Simulation summary

revPBE predicts that the wurtzite gallium monophosphide (101̄0) surface in #186 (13.5 Å thick) has a VBM depth below vacuum of 5.13 eV. When GaP (F-43m) is measured, the ionisation energy is 6 eV (approximate).
PBE predicts that C at the N position (C_N) in a sheet of boron nitride (11.1% C substitution) has a VBM depth below vacuum of 5.38 eV.
r²SCAN gives the Ga₃PAs₂ (010) surface in #44 (18.0 Å thick) a VBM depth below vacuum of 5.27 eV.
PBEsol gives the chalcopyrite silver gallium disulfide (110) surface in #122 (18.0 Å thick) a VBM depth below vacuum of 5.87 eV.
revTPSS gives the YSc₂In₂N₅ (110) surface in #107 (4.7 Å thick) a VBM depth below vacuum of 3.70 eV.
revPBE predicts that the CaGaGeH (112̄0) surface in #156 (4.2 Å thick) has a VBM depth below vacuum of 3.94 eV.
PBE gives the InGa₂As₃ (100) surface in #119 (10.4 Å thick) a VBM depth below vacuum of 4.84 eV.
HSE06 predicts that the SrBiO₂Br (100) surface in #63 (11.7 Å thick) has a VBM depth below vacuum of 6.93 eV.
PBEsol gives the (100) surface of HgLiTe in Pnma (7.8 Å film) a VBM depth below vacuum of 4.79 eV.
PBE predicts that the ordered Sn₀.₅Ge₀.₅S₀.₅Te₀.₅ (112̄0) surface in #160 (4.2 Å thick) has a VBM depth below vacuum of 4.79 eV.
PBE+D3 predicts that a sheet of ordered SnS₁.₅Se₀.₅ in #8 (thickness 1 layer) (remark: doubtful) has a VBM depth below vacuum of 6.50 eV.
PBE gives the trilithium nitride (101̄0) surface in #191 (9.4 Å thick) a VBM depth below vacuum of 2.79 eV.
r²SCAN gives the (11-20) surface of CdZnSeTe in R3m (8.6 Å film) a VBM depth below vacuum of 5.74 eV.
PBE gives the ordered Mg₀.₈Zn₀.₂O (110) surface in #12 (11.3 Å thick) a VBM depth below vacuum of 4.97 eV.
PBEsol+D3 gives the ordered Cd₀.₂₅Zn₀.₇₅O (112̄0) surface in #156 (8.4 Å thick) a VBM depth below vacuum of 5.66 eV.
r²SCAN predicts that the MgCd₂C₃N₆ (010) surface in #12 (15.5 Å thick) has a VBM depth below vacuum of 5.06 eV.
WC predicts that a sheet of Sc₃SbAs₂Se₃Te₆ (remark: doubtful) has a VBM depth below vacuum of 5.77 eV.
r²SCAN predicts that the 2H-Si₀.₅Ge₀.₅ (112̄0) surface (hydrogen-terminated film, 3.9 Å thick) has a VBM depth below vacuum of 5.71 eV.
vdW-DF-cx predicts that the ordered PbSe₀.₂Te₀.₈ (100) surface in #12 (6.6 Å thick) has a VBM depth below vacuum of 4.49 eV.
HSE06 predicts that a sheet of ordered Sn₀.₇₅Ge₀.₂₅S₁.₂₅Se₀.₇₅ (remark: doubtful) has a VBM depth below vacuum of 6.53 eV.
PBEsol gives a (11-20) film of ordered Ga₀.₅Al₀.₅N (approx. thickness 8 Å, Sc instead of the outermost Al) a VBM depth below vacuum of 4.47 eV.
HSE06 predicts that the zinc-blende titanium(IV) carbide (110) surface in #216 (11.6 Å thick) has a VBM depth below vacuum of 3.88 eV.
RPBE gives the ordered SnS₀.₅Se₀.₅ (100) surface in #31 (4.1 Å thick) a VBM depth below vacuum of 4.74 eV.
PBE+D4 predicts that the CsCNO (100) surface in #62 (11.7 Å thick) has a VBM depth below vacuum of 5.77 eV.